Calculated properties

DFT-PBEsol run on CuAgB₂S₂Se₂ in C2, -1.6% biaxial strain in the (010) plane (remark: without LO-TO splitting) finished: highest zone-center phonon = 643 cm⁻¹
TPSS run on hcp Au in P6₃/mmc finished: density of states within about 0.2 eV of the Fermi level = 0.305 states/eV per atom, mean Fermi velocity = 12.43 10⁵ m/s
MACE-MPA-0 (machine-learned potential) run on VRhCo₄ in F4̄3m finished: volume = 11.9 Å³ per atom
mBEEF run on Ca₃SnTe₄ in I4̄2m (remark: doubtful: it includes the strain energy of another functional's geometry) finished: formation energy = -1.20 eV per atom